Simulation summary

Within rev-vdW-DF2, an ordered monolayer of the phosphonic acid C12H24F3O3P (R-PO(OH)2 → RPO3H* + ½ H2, R = 12,12,12-trifluorododecyl) on unmodified cobalt (0001) (areal density 3.81 nm⁻², 1-molecule supercell) (remark: not checked against measurements) is found to have a ΔE_rxn per molecule (vs uncoated surface + gas, negative if favourable) of -2.56 eV, an areal reaction energy ΔE/A (uncoated surface and gas as reference, ΔE < 0 favorable) of -9.8 eV/nm² and a substrate work function before coating of 5.22 eV.
Within harmonic transition-state theory on rev-vdW-DF2, the reaction Ru(CH2CHCHCH2)(PhEt)* → Ru(CH2CHCHCH2)* + PhEt* on Ru(0001) precovered with 5.0 O per nm² (1.59 nm² cell, PhEt: ethylbenzene) (remark: this method missed its lab check on clean surfaces' barriers; may be too fast, as any rise to the separated fragments isn't counted) is found to have a log₁₀ of the reaction probability per gas-surface collision at 300 °C, without blocking by the layer of 0.0.
Dissolved Ag in Ta (P42/mnm) was studied in RPBE on r²SCAN geometries (remark: the same calculation in r2SCAN missed its lab check; this route is in doubt), where its equilibrium activation enthalpy of interstitial diffusion, with its most stable site as the zero of energy equals 4.58 eV.
Within G0W0@ωB97X-D3(BJ)//ωB97X-D3(BJ), gaseous Te(iPr)F (name: fluoro(isopropyl)tellurium) (remark: not checked against measurements) is found to have a binding energy of occupied level 2 counted down from the HOMO, degenerate levels counted once of 10.5 eV, a binding energy of occupied level 3 counted down from the HOMO, degenerate levels counted once of 12.9 eV, a binding energy of occupied level 4 counted down from the HOMO, degenerate levels counted once of 14.0 eV, a binding energy of occupied level 5 counted down from the HOMO, degenerate levels counted once of 14.1 eV, a binding energy of occupied level 6 counted down from the HOMO, degenerate levels counted once of 14.3 eV and a binding energy of occupied level 7 counted down from the HOMO, degenerate levels counted once of 14.5 eV.
Within PBE0-D3(BJ)//ωB97X-D3(BJ), the gas-phase dissociation BMe2(NC4H8) → BMe(NC4H8) + CH3 (ligand: pyrrolidino) (remark: not checked against measurements) is found to have a dissociation energy at 0 K of 4.27 eV.
The removal of one surface atom as TaF5(g) on initially clean (100) surface of cubic TaN after 7.8 N per nm² were each replaced by 3 F (cell area 0.77 nm²) was studied in RPBE//r²SCAN+rVV10 (remark: not checked against measurements; a rebuilt layer, which a real surface needn't reach; an upper bound; r2SCAN+rVV10's magnetism here may be an artefact; the slab may be too thin; the starting surface has a lower form), where its ΔE_rem (minimum over sites found, any ligands supplied by the surface) equals 2.88 eV.
Within rev-vdW-DF2, atomic H adsorbed on Ni-terminated δ-Ni2Si(100) (axes b < a < c) precovered with 7.6 H per nm² (A = 1.05 nm²) is found to have a Bader net charge Q_ads of -0.44 e, a work function shift upon adsorption of -0.01 eV and a highest harmonic wavenumber of the adsorbate of 1540 cm-1.
Within r²SCAN+rVV10, the band of the O-H stretch of OH bonded to two Zr (4 modes per cell) on hydroxylated (001) face of monoclinic-phase ZrO2 with bridge-bonded OH at an areal density of 7.5 nm⁻² (simulation cell of 1.1 nm²) (remark: not checked against measurements) is found to have a surface-normal component of the infrared intensity per cell of 41 km/mol.
The etch step (*Ge)SiCl3 + HF(g) → *GeH + SiCl3F(g) (HF breaking the last Si-Ge back bond) on Ge(111), with one H on each top Ge atom (1.25 nm² cell) was studied in transition-state theory on r²SCAN+rVV10 (remark: this method missed its lab check on barriers), where its log10 of the reaction rate per free site in s⁻¹ from the gas phase at 1 Torr and 25 °C equals -21.7, its log10 of the reaction rate per free site in s⁻¹ from the gas phase at 1 Torr and 250 °C equals -11.2, its log10 of the reaction rate per free site in s⁻¹ from the gas phase at 1 Torr and 600 °C equals -5.5, its base-10 logarithm of the first-order rate constant in s⁻¹ for reaction of the adsorbed reactant at 25 °C equals -16.1 and its base-10 logarithm of the first-order rate constant in s⁻¹ for reaction of the adsorbed reactant at 250 °C equals -4.3.
Within r²SCAN with semicore states, a Zn atom (bonded to 4 O at 1.94 to 2.06 Å) in amorphous Ga-Zn-O with Ga:Zn = 5:1 (no defects, quench #5) (remark: such values missed their lab check; a learned potential made the glass) is found to have a ⁶⁷Zn quadrupole coupling C_Q (eQV_zz/h) of -15.2 MHz.
Within HISS, the carbon-vacancy pair (C_Si–v_N) in beta-Si3N4 (P6_3/m) (N sublattice position coordinated by 3 Si atoms, mean separation 1.73 Å, total spin magnetization 1 μB (charge state +2), 0 μB (charge state +1)) (remark: one charge is never the lowest (negative U); this method missed its lab check) is found to have an E(2+/1+) - E_VBM of 0.94 eV and an E_CBM - E(2+/1+) of 5.69 eV.
BAs (F-43m) ((100) biaxial tension, equal in-plane strains, zero out-of-plane normal stress) was studied in RPBE, where its in-plane Cauchy stress (σ_1 + σ_2)/2 under 24% biaxial strain equals 26.6 GPa, its in-plane Cauchy stress (σ_1 + σ_2)/2 under 26% biaxial strain equals 26.4 GPa and its in-plane Cauchy stress (σ_1 + σ_2)/2 under 28% biaxial strain equals 13.8 GPa.